* gas-phase silylation reaction VCl4 + SiH4 → V(SiH3)Cl3 + HCl: CCSD(T)//ωB97X-D3(BJ) (remark: not checked against measurements) reaction enthalpy at 298 K 101.6 kJ/mol
* the gas-phase ligand exchange Ru(CH2CHCH2)2(cod) + Si2H6 → RuH(CH2CHCH2)(cod) + CH2CHCH2SiH2SiH3, cod: 1,5-cyclooctadiene: ωB97M-V//ωB97X-D3(BJ) (remark: not checked against measurements) reaction enthalpy at 298 K 72.0 kJ/mol, Gibbs energy of reaction at 100 °C and 1 bar 45.1 kJ/mol, Gibbs energy of reaction at 200 °C and 1 bar 38.9 kJ/mol, Gibbs energy of reaction at 300 °C and 1 bar 32.8 kJ/mol, Gibbs energy of reaction at 400 °C and 1 bar 26.9 kJ/mol
* gas-phase silylation Ti(CH3)2Cp2 + SiH4 → Ti(SiH3)(CH3)Cp2 + CH4: r2SCAN-D4//ωB97X-D3(BJ) (remark: not checked against measurements) reaction enthalpy at 298 K -57.4 kJ/mol
* the gas-phase reaction MoCp2 + Si(OH)(NH2)3 → MoH(OSi(NH2)3)Cp2, second reactant: a molecular model of a silanol on nitride; surface modeled: silicon nitride: r2SCAN-D4//ωB97X-D3(BJ) (remark: not checked against measurements) reaction enthalpy at 298 K -109.1 kJ/mol
* the gas-phase silylation Sn(N(CH3)2)4 + SiH4 → Sn(N(CH3)2)3(SiH3) + HN(CH3)2: r2SCAN-D4//ωB97X-D3(BJ) (remark: not checked against measurements) reaction enthalpy at 298 K -23.8 kJ/mol
* the gas-phase abstraction SiCl(CH3)3 + SiCl3 → Si(CH3)3 + SiCl4: ωB97M-V//ωB97X-D3(BJ) reaction enthalpy at 298 K 39.3 kJ/mol, Gibbs energy of reaction at 100 °C and 1 bar 44.4 kJ/mol, Gibbs energy of reaction at 200 °C and 1 bar 45.9 kJ/mol, Gibbs energy of reaction at 300 °C and 1 bar 47.3 kJ/mol, Gibbs energy of reaction at 400 °C and 1 bar 48.8 kJ/mol
* the gas-phase ligand exchange Ni(dmap)2 + AlH3 → NiH(dmap) + AlH2(dmap), dmap: 1-dimethylamino-2-propoxide: ωB97M-V//ωB97X-D3(BJ) (remark: not checked against measurements) reaction enthalpy at 298 K -64.4 kJ/mol, Gibbs energy of reaction at 100 °C and 1 bar -90.2 kJ/mol, Gibbs energy of reaction at 200 °C and 1 bar -97.7 kJ/mol, Gibbs energy of reaction at 300 °C and 1 bar -105.4 kJ/mol, Gibbs energy of reaction at 400 °C and 1 bar -113.1 kJ/mol
* gas-phase silylation Cu(iPr-amd) + SiHCl3 → Cu(SiCl3) + HiPr-amd, HiPr-amd: N,N'-diisopropylacetamidine, iPr-amd: N,N'-diisopropylacetamidinate: PW6B95-D3(BJ)//ωB97X-D3(BJ) (remark: not checked against measurements) reaction enthalpy at 298 K -23.8 kJ/mol